DFT results

a Si dangling bond (backed by three O) near the interface of nitrided SiO2 on Si(001), 5.8 Å into the amorphous SiO2 from interface 1, total charge 0, reaction: Si• + H2 → Si-H + H / HSE06 (remark: one path at one site in one model; this method missed its lab check) / energy of the initial state with respect to the neutral dangling bond plus free H2 0.59 eV / E_TS relative to neutral DB + H2(g) 0.97 eV / energy change from the isolated neutral dangling bond and gaseous H2 to the final state 0.76 eV / total-energy change from separated reactants to separated products 0.43 eV
Ag in Fm-3m, Si on Ag's site / PBEsol + defect scattering theory / residual resistivity per atomic percent in the dilute limit 4.96 μΩ cm per at.%